First-principles data

rev-vdW-DF2 predicts that the Al(C2H5)3/Al3Sc(111) adsorption system (Al/Sc-terminated, 3.4 N(CH3)2/nm² preadsorbed) (1.16 nm² cell) (remark: a rough estimate, and no saddle) has a barrier to passage of the molecule through the surface layer, measured from the gas phase of 0.37 eV. r2SCAN gives a pair made of a vacancy on the silicon sublattice and interstitial hydrogen (V(Si)–H(i)) in zinc blende Si0.5Ge0.5 (an ordered alloy, net spin 0 μB at charge +1 and 1 μB at charge 0) (remark: one charge would lose its carrier to a band) a mass-weighted lattice relaxation ΔQ between the +1 and 0 charge states of 2.93 amu^½ Å and a ΔR_max between charge states +1 and 0 of 0.18 Å. PBEsol on r2SCAN geometries predicts that tungsten-site zinc (Zn(W)) in W2C (P-31m, No. 162) (rich limits set by the pure elements or spontaneous vacancies, ignoring other compounds) (remark: not checked against measurements) has a solution energy of Zn under W-rich conditions, relative to bulk Zn of 1.36 eV and a solution energy of Zn under C-rich conditions, relative to bulk Zn of 1.25 eV. PBEsol predicts that zinc blende GaN co-doped with 4.17% Li and 4.17% Nb on the cation sites (stress-free, one quasi-random Ga44Li2Nb2N48 cell) (remark: not checked against measurements) has an a-axis length of 4.515 Å. HSE06 gives a pair made of carbon-site nitrogen and interstitial nitrogen (N(C)–N(i)) in 4H-SiC (P63mc, No. 186) (in its lowest form at each charge) (remark: not checked against measurements) a relaxation volume in charge state 0 of 9.0 Å^3, a slope of the defect formation energy versus biaxial strain in the (001) plane (tensile positive) for charge state 0 of -274 meV/%, a strain sensitivity of the defect formation energy under [100] uniaxial tensile stress, signed minimum over orientations (q = 0) of -176 meV/% and a rate of change of the formation energy with uniaxial-stress tensile strain along [100], q = 0, highest value over orientations of 26 meV/%. DD-PBE0 on HSE06 geometries gives a pair made of lanthanum-site silicon and an oxygen interstitial (Si(La)–O(i)) in A-type La2O3 (charge +2, spin 1/2, about Cs symmetry, nucleus: La with 7 O at 2.33 to 2.69 Å, 3.55 Å from the atom with the most spin) (remark: the isotropic part lacks core polarization) an isotropic part of the ¹³⁹La hyperfine tensor of 23.5 MHz and a b(¹³⁹La) (A∥ = a_iso + 2b) of 11.1 MHz. HSE06 on r2SCAN geometries gives an In atom (bonded to 6 O; 3.38 Å from the defect) at interstitial H (charge -1; as a hydroxyl; nearest metals In at 2.3 Å, In at 2.6 Å, In at 2.7 Å, In at 2.9 Å and In at 3.0 Å) in glassy In2O3 (remark: such values missed their lab check, which had only other elements; a learned potential made the glass; metals trap two of the electrons, and in HSE06 such forms are almost never as stable as charge +1; includes a lasting rearrangement of the glass) an indium-115 quadrupolar coupling C_Q of 157 MHz. ωB97M-V/SMD//B3LYP-D4 predicts that the aqueous cleavage of the Zr-N bond of ZrF3-NH2 (a cluster model of the oxidised surface of a nitride of Zr) by HF2⁻ (3 further explicit waters, etchant at 1 mol/L, a path on which the metal first binds the new group) (remark: this method missed its lab check; includes the metal's uptake of water; the metal may hold too few waters) has a Gibbs free energy change from the separated reactants to the product complex at 25 °C of -212.8 kJ mol⁻¹. optB88-vdW on rev-vdW-DF2 geometries gives an ordered monolayer of the carboxylic acid C7HF5O2 (R-COOH → RCOO* + H*, R = pentafluorophenyl, H* on a surface anion) on adsorbate-free α-Al2O3(0001) (2.56 molecules per nm², 1 per cell) (remark: this kind of calculation missed its lab check; such changes were mostly too negative) a vacuum level shift ΔE_vac on coating, excluding band bending of 0.12 eV. r2SCAN predicts that In on Si's site next to Te on Si's site in diamond cubic Si (Fd-3m) (net spin 0 μB at charge +1 and 1 μB at charge 0) (remark: depends on the cell's size; such barriers missed their lab check, and real ones can be far lower) has a classical electron-capture energy barrier from the crossing of the configuration-coordinate curves, initial charge +1 of 0.02 eV and a Marcus barrier for conduction-band electron capture by the +1 charge state of 0.01 eV. rev-vdW-DF2 predicts that CH2C* → CHC* + H* on Ir(111) precovered with 3.9 N/nm² (1.03 nm² cell) (remark: this method missed its lab check on clean surfaces' barriers) has an activation energy from the adsorbed reactant of 1.67 eV, an activation barrier for the back reaction starting from separately adsorbed products of 0.82 eV and a transition-state energy relative to that on the clean surface, both referenced to the gas phase of 0.66 eV. PBEsol on rescaled r2SCAN geometries gives interstitial phosphorus (P(i)) in ZrN (Fm-3m, No. 225) (most stable site, P takes a site of N and pushes that atom out, P next to 1 N, host N displaced off the lattice sites, P taken from PH3 with release of H2) (remark: not checked against measurements) a solution energy without ZPE correction of 5.77 eV and a zero-point-corrected dissolution energy (zero-point term from r²SCAN) of 5.63 eV. r2SCAN gives interstitial fluorine (F(i)) in Au (Fm-3m, No. 225) (under 1 bar each of HF and H2, if no compound forms) (remark: not checked against measurements) a log10 of the fluorine solubility (atoms per host atom) at 100 °C of -38.8, a log10 of the fluorine solubility (atoms per host atom) at 400 °C of -23.3 and a log10 of the fluorine solubility (atoms per host atom) at 800 °C of -16.0. RPBE gives NbN (Fm-3m) (under a constant hydrostatic pressure of 8 GPa) (remark: in r2SCAN the structure is unstable, or nearly so, even before it's strained) a unit cell dimension a of 4.404 Å. In experiments on NbN (δ, NaCl type, Fm-3m) at ambient pressure, a = 4.388 Å (N-deficient, NbN0.88-NbN0.98). r2SCAN on HSE06 geometries gives a pair made of gallium-site boron and gallium-site manganese (B(Ga)–Mn(Ga)) in α-GaN (charge 0, spin 2, about C1 symmetry, nucleus: Ga with 4 N at 1.92 to 1.95 Å, 3.2 Å from the atom with the most spin) a nuclear quadrupole coupling constant (NQCC) of gallium-69 of 1.14 MHz and a local spin population from Voronoi analysis of 0.010 electrons. HISS gives nitrogen vacancy (V_N) in the vicinity of the SiO2/GaN(1-100) interface (3.3 Å into the GaN from interface 1, at a site bonded to 4 Ga) (remark: one site in one model; the same calculation in HSE06 missed its lab check) an effective correlation energy U (negative for negative-U behavior), charge state +2 of -0.05 eV, an effective correlation energy U (negative for negative-U behavior), charge state +1 of 2.58 eV and an effective correlation energy U (negative for negative-U behavior), charge state 0 of -0.05 eV. RPBE//rev-vdW-DF2 gives the formation of Ti5Si3(s) + 24 SiCl4(g) + 11 H2(g) + 5 CH4(g) from 5 Ti(CH3)Cl3(g) + 27 SiHCl3(g) (remark: this method missed its lab check, putting depositions too far uphill) a ΔE_elec of reaction of -0.13 eV, a Gibbs reaction energy at 200 °C, all gases at 1 bar each of -1.31 eV, a Gibbs reaction energy at 300 °C, all gases at 1 bar each of -1.55 eV and a Gibbs reaction energy at 400 °C, all gases at 1 bar each of -1.78 eV. r2SCAN gives F on Te's site in zinc-blende CdTe (F-43m) (charge +1, C2v symmetry, atom: the defect's F, with 2 Cd as neighbours) a Cd-F-Cd angle of 137 degrees. HSE06 gives the N-for-O substitution in amorphous Ga-Zn oxide with 1 Ga to every 2 Zn (mean over 3 sites with 2 Ga + 1 Zn around the replaced O) (remark: a learned potential made the glass; not checked against measurements, and a related check on crystals missed; a single hole may be bound too weakly) a charge-state transition level (0/+) under the CBM of 1.43 eV, a charge-state transition level (-/0) under the CBM of 1.33 eV, a charge-state transition level (0/+) referenced to the VBM of 1.35 eV and a charge-state transition level (-/0) referenced to the VBM of 1.44 eV. DD-PBE0 on HSE06 geometries gives a pair made of a substitutional bismuth impurity and a substitutional phosphorus impurity (Bi(Ge)–P(Ge)) in diamond-cubic Ge (at the measured lattice, charge +1, spin 1/2, about Cs symmetry, nucleus: Bi with 3 Ge at 2.70 Å and 1 P at 2.76 Å, part of the defect, 2.76 Å from the atom with the most spin) (remark: this charge is never the stable one; the isotropic part lacks core polarization) an isotropic ²⁰⁹Bi hyperfine coupling a of 5902 MHz and an anisotropic ²⁰⁹Bi hyperfine constant b (A∥ = a + 2b) of 79.8 MHz. r2SCAN with HSE06 band edges predicts that boron-site palladium (Pd(B)) in Al7BN8 (Cm, No. 8) (an ordered alloy) (remark: less sure for a partly filled d or f shell; the host's gap may be too narrow) has a charge-state transition level (0/+) referenced to the VBM of 1.27 eV, a charge-state transition level (0/+) under the CBM of 3.81 eV, a charge-state transition level (-/0) referenced to the VBM of 2.16 eV, a charge-state transition level (-/0) under the CBM of 2.92 eV, a charge-state transition level (2-/-) referenced to the VBM of 3.06 eV and a charge-state transition level (2-/-) under the CBM of 2.02 eV. LDA on PBEsol geometries predicts that randomly distributed Pd_Co substitutional defects in CoSi2 (Fm-3m, No. 225) (2.9 per 100 lattice sites, or 9% of the Co sites) has a g(E_F), electronic density of states per atom at the Fermi level of 0.30 states/(eV atom). harmonic transition-state theory on rev-vdW-DF2 gives the reaction MoOCl3* → MoCl3* + O* on Mo(110) precovered with 14.3 Zn per nm² (1.12 nm² cell) (remark: this method missed its lab check on clean surfaces' barriers; may be too fast, as any rise to the separated fragments isn't counted) a log10(k_1/s⁻¹), forward step, T = 200 °C of -5.3, a log10(k_1/s⁻¹), forward step, T = 300 °C of -2.1, a log10(k_1/s⁻¹), forward step, T = 400 °C of 0.1 and a log₁₀ of the surface reaction probability per collision from the gas phase at 300 °C of -5.3. r2SCAN+rVV10 on rescaled r2SCAN geometries predicts that B trapped at a vacancy of Si in VSi2 (P6222) (B next to 5 Si and 5 V, including the vacancy's formation, B taken from α-rhombohedral B, removed Si referred to the pure element) (remark: not checked against measurements) has a solution energy without ZPE correction of 1.32 eV. HSE06 on r2SCAN geometries predicts that bulk Ge (Fd-3m) containing Zn_Ge defects at a site fraction of 1.56% (6.8×10²⁰ cm⁻³) (periodic array of neutral dopants, at the undoped r2SCAN lattice, no spin-orbit coupling, conduction band edge taken at L) (remark: this method missed its lab check; the Fermi level is uncertain) has a doping-induced increase in optical bandgap of 0.716 eV. r2SCAN+rVV10 gives an antipolar Pbca ZrO2 (100) slab in vacuum (6 cation layers) (indexed on a 10.1 × 5.3 × 5.1 Å cell, at -3% biaxial strain, bare) (remark: not checked against measurements; it may have no barrier to the lower form; only metastable) a mean QTAIM charge of the cations in cation plane 1 from the surface with the higher vacuum level of 2.60 e, a mean QTAIM charge of the cations in cation plane 2 from the surface with the higher vacuum level of 2.66 e, a mean QTAIM charge of the cations in cation plane 3 from the surface with the higher vacuum level of 2.66 e, a mean QTAIM charge of the cations in cation plane 4 from the surface with the higher vacuum level of 2.67 e, a mean QTAIM charge of the cations in cation plane 5 from the surface with the higher vacuum level of 2.66 e and a mean QTAIM charge of the cations in cation plane 6 from the surface with the higher vacuum level of 2.60 e. r2SCAN-D4//ωB97X-D3(BJ) gives the gas-phase dissociative electron attachment e⁻ + BMe2(CH2Ph) → BMe2⁻ + CH2Ph (remark: not checked against measurements) an E_th (thermochemical, 0 K) of 3.67 eV. r2SCAN predicts that a Ga vacancy near the interface of Al2O3 on Ga-terminated GaAs(001) (0.8 Å into the GaAs from interface 1, the upper cation-terminated (001) face of GaAs against Al2O3, at a site bonded to 2 As + 2 O, Fermi level at the VBM of GaAs, against α-Ga) (remark: one site in one model; includes a wider rearrangement of the stack; not converged with the cell's size; not checked against measurements) has a ΔE_f, charge state +1 of 3.32 eV. r2SCAN + T-matrix and Boltzmann transport predicts that hafnium-site erbium (Er(Hf)) in monoclinic HfO2 (P21/c, No. 14) (charge -1, no free-carrier scattering, 1e20 defects/cm³, averaged over directions) (remark: this method missed its lab check on dopants that give free carriers; the defect's scattering is probably a little low; the host's anharmonic force constants fit less well than usual) has a thermal conductivity (lattice part, 200 K) of 20.5 W/(m·K), a thermal conductivity (lattice part, 400 K) of 9.28 W/(m·K) and a thermal conductivity (lattice part, 600 K) of 6.22 W/(m·K). G0W0@ωB97X-D3(BJ)//ωB97X-D3(BJ) gives gaseous HfCp2Cl (name: chlorobis(cyclopentadienyl)hafnium) (remark: not checked against measurements) an ionization energy of occupied level 1, counted from the highest, degenerate levels grouped of 5.8 eV, an ionization energy of occupied level 2, counted from the highest, degenerate levels grouped of 8.7 eV, an ionization energy of occupied level 3, counted from the highest, degenerate levels grouped of 9.2 eV, an ionization energy of occupied level 4, counted from the highest, degenerate levels grouped of 9.5 eV, an ionization energy of occupied level 5, counted from the highest, degenerate levels grouped of 9.6 eV and an ionization energy of occupied level 6, counted from the highest, degenerate levels grouped of 10.8 eV. ωB97X-D3(BJ) gives the transition state of the gas-phase protolysis SiBr3OCH3 + CH3OH → SiBr2(OCH3)2 + HBr (singlet path) an absolute value of the imaginary frequency of 103 cm⁻¹ and a Hirshfeld partial charge summed over the first reactant's atoms of -0.26 e. PBEsol on HSE06 geometries predicts that interstitial H (charge +1; 1.0 Å into the amorphous SiO2 from the interface; nearest its centre are H at 0.0 Å, O at 1.0 Å and O at 2.1 Å) in a stack of orthorhombic-phase (100) Hf0.5Zr0.5O2 on top of a-SiO2 (remark: atoms' shifts narrowly missed their lab check; one small model of the interface; the alloy is an ordered stand-in) has an initial-state O 1s XPS shift produced by the defect at a single atomic site 2.9 Å from its center of 0.21 eV, an initial-state Si 2p XPS shift produced by the defect at a single atomic site 2.9 Å from its center of 0.24 eV, a mean defect-induced chemical shift of the oxygen 1s binding energy (initial state, 2 atoms at 3.0 Å from the defect centre) of 0.19 eV, an initial-state Hf 4f XPS shift produced by the defect at a single atomic site 3.0 Å from its center of 0.07 eV, a defect-induced O 1s BE shift without final-state effects (one atom 3.2 Å from the defect center, 3rd highest signed value of the 3 site types there) of 0.14 eV and a defect-induced initial-state O 1s binding-energy shift for one atom 3.2 Å from the defect center (2nd highest value among 3 site types at that distance) of 0.23 eV.